When a freestanding (111)-oriented Hf₀.₅Zr₀.₅O₂ thin film 6 cation layers thick, cut from the ferroelectric orthorhombic Pca2_1 phase (alternating hafnium and zirconium planes, polar direction c, 1 by 2 cell of area 91 Å² in which the positive face gains 2 OH⁻ and the negative face gains 2 H⁺) is calculated with r2SCAN+rVV10 (remark: not checked against measurements), the mean metal–OH distance for OH bonded to 2 metal atoms at the negative polar face is 2.20 Å and the mean net charge from Bader analysis of OH with 2 cation neighbours on the polarisation's negative face is -0.71 e. We ran r2SCAN+rVV10 on a freestanding (111)-oriented HfO₂ thin film 5 cation layers thick, cut from the ferroelectric orthorhombic Pca2_1 phase (polar axis [001], H₂O-covered surfaces (2 H₂O/45 Å² each)) (remark: not checked against measurements) and found that its mean metal–OH distance for OH bonded to 2 metal atoms at the negative polar face is 2.12 Å and its mean net charge from Bader analysis of OH with 2 cation neighbours on the polarisation's negative face is -0.67 e. We ran r2SCAN+rVV10 on a free-standing (010) film of 10 cation layers cut from β (C2/m) Ga2O3 (indexed on a 12.2 × 3.0 × 5.8 Å cell, with 3 HF taken up on each face per 69 Å² cell) (remark: not checked against measurements) and found that its mean surface M–(μ_2-OH) distance is 1.93 Å and its mean Bader charge qB of surface OH species shared by 2 metal centres is -0.62 e. When the 6-cation-layer rutile (P42/mnm) TiO₂(101) slab in vacuum (2×1 slab model with a 50 Å² cross section, 2 HF added to each of its two faces) is calculated with r2SCAN+rVV10 (remark: not checked against measurements), the mean surface M–(μ_2-OH) distance is 2.02 Å and the mean Bader charge qB of surface OH species shared by 2 metal centres is -0.61 e.